1. B3-type AlN with cation-site occupancies of 4.17% Li and 8.33% Ti, zero pressure, one Al$_{42}$Ti$_{4}$Li$_{2}$N$_{48}$ SQS: r²SCAN+rVV10 effective coordination number of N 3.9, mean bond length of N 1.896 Å
2. cubic zinc-blende Al$_{0.83}$Sc$_{0.17}$N with 2.08% of the cations substituted by Y, zero pressure, one Al$_{39}$Sc$_{8}$YN$_{48}$ SQS: r²SCAN+rVV10 effective coordination number of N 3.9, mean bond length of N 1.924 Å